DFT results

TASK run on Hf3TiS2Se6 in C2, 2D slab, 1 layer finished: electron affinity χ = 5.10 eV